{"formula": "rhombohedral BaTiO3", "case": "Sc incorporated on the Ti sublattice", "xc": "DD-RSH-CAM", "distance between Sc and its nearest neighbor O in the +1 charge state [Å]": 2.02, "Sc off-site displacement, q = +1 [Å]": 0.25, "distance between Sc and its nearest neighbor O in the -1 charge state [Å]": 2.08, "Sc off-site displacement, q = -1 [Å]": 0.11}
{"formula": "a-SiO2 with 4.1 F/nm²", "case": "etch step (*O)SiF3 + Cl(g) → *O• + SiClF3(g) (Cl• breaking the last Si-O back bond, from the Si side; once the site has reacted with 1 HF), initial first coordination shell of one Si: F at 1.56, 1.56, 1.57 Å and O at 1.60 Å, in-plane cell area 1.45 nm²", "xc": "transition-state theory on ωB97M-V//r²SCAN+rVV10 with a CCSD(T) cluster correction", "remark": "this method missed its lab check on barriers; one patch of a glass that a learned potential made; one site of one small amorphous model; semilocal DFT tends to lower or remove radicals' barriers; the products lie above the transition state; the surface is metastable, as it has a lower form", "log10 k (k in s⁻¹) at 25 °C, starting from the adsorbed state": -14.6, "log10 k (k in s⁻¹) at 250 °C, starting from the adsorbed state": -3.2}
{"formula": "H-covered cubic TaN(100) at a coverage of 15.6 H atoms/nm², starting from the clean surface", "case": "reaction 1/2 H2(g) → H(surface), surface area of 0.77 nm² per cell", "xc": "RPBE//r²SCAN+rVV10", "remark": "not checked against measurements; a rebuilt layer, which a real surface needn't reach; r2SCAN+rVV10's magnetism here may be an artefact; the slab may be too thin; the starting surface has a lower form", "integral reaction energy at this coverage, averaged from zero coverage [eV]": -0.30, "interval-averaged reaction energy (coverage from 10.4/nm² to the current coverage) [eV]": -0.43}
{"formula": "Nb1 Si2", "sg": "P6_222", "case": "vacancy-assisted Fe migration, substitutional on the Nb site, paired with V_Nb", "xc": "r2SCAN", "QTAIM (Bader) net atomic charge of Fe at the saddle point [e]": 0.18, "magnetic moment of Fe at the transition state [Bohr magnetons]": 2.07, "relaxation volume at the saddle point [Å3]": -3.4, "shortest Fe–Si separation in the transition-state geometry [Å]": 2.42, "shortest Fe–Nb separation in the transition-state geometry [Å]": 3.12}
{"formula": "β-Si3N4(0001) with 6.0 NH2 and 6.0 NH per nm²", "case": "band of the Si-N stretch of NH bonded to Mo and Si (mixed with the Si-N stretch of NH2 bonded to Si; Mo-N stretch of NH bonded to Mo and Si; one mode per cell) at the reacting site after the step N-H* + Mo(NtBu)2(NMe2)2 → N-Mo(NtBu)2(NMe2)* + HNMe2, 1.5 nm² cell", "xc": "rev-vdW-DF2", "remark": "such values missed their lab check in r2SCAN+rVV10; the product may have lower forms", "harmonic vibrational frequency [cm⁻¹]": 856}
{"formula": "hydroxylated α-Al2O3(0001), with 15.3 bridging OH per nm²", "case": "band of the antisymmetric C-H stretch of CH3 bonded to Al (10 modes per cell) at the reacting site after the step O-SiMe3* + Al2Me6 → O-Al2Me5* + SiMe4 (earlier: SiMe3(NMe2) binds at O-H and loses NMe2 as HNMe2), 1.4 nm² cell", "xc": "PBEsol", "remark": "not checked against measurements; the product may have lower forms", "infrared intensity I⊥ (per cell, field perpendicular to the surface plane) [km/mol]": 19}
{"formula": "GeS2 in the amorphous state", "case": "reaction Ge-S + HBr → Ge-Br + H-S of one molecule with one Ge-S bond, for cleavage of one 2.21 Å bond selected for a low transition-state energy, where the attacked Ge has 4 S neighbors and the departing S has 2 Ge neighbors, with an Ge–S–Ge angle of 99°", "xc": "PBE0-D3(BJ) on r²SCAN+rVV10 geometries", "remark": "the same calculation in r2SCAN+rVV10 missed its lab check on reaction energies; a learned potential made the glass; the attacked bond doesn't fully break", "ΔrE relative to the infinitely separated molecule and glass, negative if exoergic [eV]": -0.18}
{"formula": "4H-SiC", "sg": "P6_3mc", "case": "pair made of B incorporated on the Si sublattice and O in an interstitial position, 4H polytype, charge -1, Cs symmetry, atom: the defect's O, with 1 C and 1 B as neighbours", "xc": "r2SCAN", "highest single-atom vibrational wavenumber with all other atoms frozen [cm⁻¹]": 988, "middle principal Einstein frequency of the atom with the rest of the lattice held fixed [cm⁻¹]": 553, "lowest principal Einstein frequency of the atom with the rest of the lattice held fixed [cm⁻¹]": 206}
{"formula": "SiBrN(CH3)2(a) → SiN(CH3)2(a) + Br(a) on the Si-terminated (110) face of Mo5Si3", "xc": "RPBE//rev-vdW-DF2", "forward barrier Ea,fwd, referenced to the adsorbed reactant [eV]": 0.31}
{"formula": "Mo", "sg": "Im-3m", "case": "Cl-N pair (Cl on Mo's site and interstitial N), 108-site supercell, 3.79 Å apart, sharing no host neighbours, N beside 6 Mo", "xc": "r2SCAN", "d_min(N-Mo) [Å]": 1.93}
{"formula": "diamond cubic Si", "sg": "Fd-3m", "case": "Au on Si's site next to interstitial Li, charge 0, spin 1, about C3v symmetry, nucleus: Si with 4 Si at 2.35 to 2.36 Å, 3.84 Å from the atom with the most spin, mean of 6 alike", "xc": "PBEsol on HSE06 geometries", "remark": "the ground state is unsure; the isotropic part lacks core polarization", "isotropic ²⁹Si hyperfine parameter A_iso [MHz]": -4.99, "anisotropic HF interaction constant b for ²⁹Si (defined by A∥ = a + 2b) [MHz]": -1.60}
{"formula": "C substituting for Si near the interface of nitrided SiO2 with 4H-SiC(11-20)", "case": "0.9 Å into the 4H-SiC from interface 1, at a site bonded to 1 C + 2 N + 1 O", "xc": "HSE06", "remark": "one site in one model", "total spin magnetic moment (q = -2) [Bohr magnetons]": 0.00, "distance from the C atom to its nearest bonded neighbor, N, in the -2 charge state [Å]": 1.514, "IAO charge of the C atom, charge state -2 [e]": -0.07}
{"formula": "bare GaAs(110)", "case": "surface As atom (bonded to 2 Ga, and to O of the adsorbate; 0.2 Å above the adsorbate-free surface's top heavy atom) beside adsorbed atomic O, coverage 0.74 per nm²", "xc": "r²SCAN ΔSCF on r²SCAN+rVV10 geometries", "remark": "its lab check passed, but had no case like this; a bond of the surface opens", "ΔEB(As 3d5/2) relative to the substrate line [eV]": 0.55, "initial-state term of ΔEB(As 3d5/2) relative to the substrate line [eV]": 0.27, "screening component of the substrate-referenced arsenic 3d5/2 binding-energy shift [eV]": 0.28}
{"formula": "Ga1 N1", "case": "pair made of Mn incorporated on the Ga sublattice and F in an interstitial position, charge +2, spin 1/2, about Cs symmetry, nucleus: Ga with 4 N at 1.92 to 2.01 Å, 3.04 Å from the atom with the most spin, mean of 2 alike", "xc": "r²SCAN on HSE06 geometries", "remark": "may be spin-contaminated; the isotropic part lacks core polarization; in a test radical the isotropic part was over 25% off the all-electron value", "Fermi contact term for ⁶⁹Ga [MHz]": 35.4, "Ga-69 dipolar hyperfine constant A_dip (A∥ = A_iso + 2A_dip) [MHz]": 3.09}
{"formula": "wurtzite AlN", "sg": "P63mc", "case": "C on N's site next to S on N's site, charge 0", "xc": "r2SCAN", "QTAIM charge of a single Al atom 1.3 Å away from the defect centre [e]": 2.34, "QTAIM charge of a single Al atom 2.1 Å away from the defect centre [e]": 2.37, "average partial charge from Bader analysis of 2 aluminum atoms 2.7 Å away from the defect center [e]": 2.38, "average partial charge from Bader analysis of 2 aluminum atoms 3.0 Å away from the defect center [e]": 2.37, "QTAIM charge of a single Al atom 3.7 Å away from the defect centre [e]": 2.38, "average partial charge from Bader analysis of 2 nitrogen atoms 3.9 Å away from the defect center [e]": -2.40}
{"formula": "dissociation of adsorbed HI into adsorbed H and I on the Al-terminated (110) surface of D0₂₃-type ZrAl3", "xc": "r²SCAN+rVV10//rev-vdW-DF2", "remark": "not checked against measurements", "reaction energy relative to isolated adsorbed species, without coadsorbate interactions [eV]": -2.04}